{"compound": "chromium dinitride (CrN2)", "space_group": "P-6m2", "system": "(11-20) face, 8.0 Å film", "method": "r²SCAN+rVV10", "remark": "doubtful", "workfunction [eV]": 3.42}
{"compound": "InMoO4(010) surface", "space_group": "Cmmm", "system": "6.8 Å film", "method": "PBEsol+U+SOC", "maximum site-projected spin moment [μ_B]": 0.898, "largest orbital moment magnitude on any atom [μ_B]": 0.063}
{"compound": "Al2AuTi3", "space_group": "P4/mmm", "method": "HSE06", "N(E) within ~0.2 eV of EF [states/eV per atom]": 0.683}
{"compound": "1T-niobium(IV) selenide", "space_group": "P-3m1", "method": "rVV10", "N(E) within ~0.4 eV of EF [states/eV per atom]": 0.572}
{"compound": "La4Te3S(11-20) surface", "space_group": "R-3m", "system": "10.9 Å film", "method": "r²SCAN+rVV10", "remark": "doubtful: it includes the strain energy of another functional's geometry", "surface energy σ [J m⁻²]": 0.97}
{"compound": "Ba4SbBr5(110) surface", "space_group": "C2/m", "system": "14.2 Å film", "method": "r2SCAN", "VBM depth below vacuum [eV]": 3.94}
{"compound": "ZnCd3S3Te(11-20) surface", "space_group": "P3m1", "system": "6.2 Å film", "method": "HSE06", "E_vac − E_CBM [eV]": 3.53}
{"compound": "NiPd2(010) surface", "space_group": "Immm", "system": "9.2 Å film", "method": "r2SCAN", "surface energy σ [J m⁻²]": 1.89}
{"compound": "AlBa2SiP", "space_group": "P-1", "system": "neutral P vacancy, 30-atom cell", "method": "PBEsol", "calculated ε(lowest unoccupied) − ε(highest occupied) [eV]": 0.000}
{"compound": "Zn7Pd2Zr3", "space_group": "C2/m", "system": "neutral Zr vacancy (20-fold site), 36-atom cell", "method": "r2SCAN", "average outward displacement of the defect's nearest neighbors [Å]": 0.014, "maximum host-atom displacement [Å]": 0.062}
{"compound": "Zn3Mg5", "space_group": "P63/mcm", "system": "neutral interstitial H, 32-atom cell", "method": "LDA", "N(E) within ~0.4 eV of EF [states/eV per atom]": 0.321}
{"compound": "In2Rb4S5", "space_group": "P-1", "method": "r2SCAN", "lattice constant a [Å]": 7.651, "cell parameter along the b axis [Å]": 9.398, "cell parameter along the c axis [Å]": 10.92}
{"compound": "WSiGe", "space_group": "Amm2", "method": "PET-OMAD-S (machine-learned potential)", "B0 [GPa]": 194}
{"compound": "WC-type molybdenum mononitride", "system": "Br atom occupying a N lattice site, 12.5% Br", "method": "optB88-vdW", "N(E) within ~0.4 eV of EF [states/eV per atom]": 0.430}
{"compound": "Ca4InSb", "space_group": "P4/mmm", "method": "PET-MAD-S 1.6 (machine-learned potential)", "remark": "without LO-TO splitting", "highest phonon wavenumber at q = 0 (without LO–TO splitting) [cm⁻¹]": 199}
{"compound": "Ti2CdMgN4", "space_group": "Pc", "method": "r2SCAN", "me* [m0]": 1.33}
{"compound": "CdSn2As2", "space_group": "R-3m", "system": "(11-20) surface, 8.1 Å film", "method": "PBEsol", "N(E) within ~0.2 eV of EF [states/eV per atom]": 0.319}
{"compound": "Pt2AgZn2", "system": "(100) film, about 7 Å thick (on the ordered crystal's own axes)", "method": "PBEsol", "workfunction [eV]": 4.77}
{"compound": "dirubidium manganese tetrafluoride (Rb2MnF4)", "space_group": "C2/m", "system": "Bi atom occupying a Mn lattice site, 1 in 4", "method": "PBEsol", "remark": "doubtful: it relaxed to a cell whose proportions differ from the given one's by over 8%", "calculated max. energy gap near EF [eV]": 0.706, "calculated ε(lowest unoccupied) − ε(highest occupied) [eV]": 0.706}
{"compound": "CuIrCa2N", "space_group": "P4/mmm", "system": "neutral Ca vacancy, 30-atom cell, from the pure elements", "method": "r2SCAN", "E_form [eV]": 2.71}
{"compound": "IrZr3(100) surface", "space_group": "I-42m", "system": "13.3 Å film", "method": "HISS", "workfunction [eV]": 3.40}
{"compound": "AuBaO2(11-20) surface", "space_group": "R-3m", "system": "6.3 Å film", "method": "PBEsol", "N(E) within ~0.2 eV of EF [states/eV per atom]": 1.632}
{"compound": "Al5NAs4", "space_group": "Cm", "method": "HISS", "remark": "doubtful", "directional harmonic mean hole mass ⟨1/mh*⟩⁻¹ [m0]": 0.437}
{"compound": "GaNi2P(001) surface", "space_group": "P21/c", "system": "7.8 Å film", "method": "HSE06", "workfunction [eV]": 4.67}